First-principles data

Q: What does DFT (r2SCAN) give for In$_{2}$Ga$_{2}$Hf$_{5}$O$_{16}$ in C2/m?
A: The volume is 12.8 Å³/atom.

Q: What does DFT (r2SCAN) give for BaCu$_{2}$Se$_{2}$ in I4/mmm?
A: The formation enthalpy is -1.02 eV per atom.

Q: What does DFT (r2SCAN) give for the (10-10) surface of Cu2InGaO4 in P-3m1?
A: The valence band maximum below the vacuum level is 5.00 eV.

Q: What does GW (G0W0 from r2SCAN) give for K$_{5}$V$_{10}$O$_{27}$F in Pm (start: r²SCAN)?
A: The theoretical VBM–CBM gap is 3.67 eV.

Task: estimate the Boltzmann equation in PET-MAD, on a structure that the potential relaxed and DFT didn't result for CuPd$_{3}$O$_{4}$ in Pmna (temperature: 300).
Answer: κ$_{C}$/(κ$_{P}$ + κ$_{C}$) at 300 K (phonon BTE, ML potential) 0.94 %, proportion of heat-carrying phonon scattering due to 4-phonon interactions at 300 K (Peierls-Boltzmann equation, machine-learning force field) 7.1 %, Λ at κ$_{cum}$/κ$_{L}$ = 0.5 (MLP-based phonon BTE, 300 K) 107.7 nm, phonon thermal conductivity along a at 300 K from the BTE with MLIP force constants 38.13 W/(m·K), bb component of the lattice thermal conductivity tensor at 300 K (BTE with MLIP force constants) 31.09 W/(m·K) and lattice thermal conductivity along [001] at 300 K obtained by solving the BTE with MLIP force constants 40.01 W/(m·K)

Q: What does DFT (PBEsol) give for the (11-20) surface of Hf2IrAl3 in P63/mmc?
A: The surface energy σ is 2.04 J m-2.

Task: estimate the DFT (r2SCAN) result for a (112) slab of ZrNi$_{2}$B$_{2}$C in I4/mmm (spin-unpolarized).
Answer: work function Φ 4.51 eV

Task: estimate the DFT (PBEsol) result for a (001) slab of Cu$_{5}$CdSn$_{2}$Te$_{4}$Se$_{4}$ in P$\bar{4}$2m.
Answer: surface energy σ 0.41 J m-2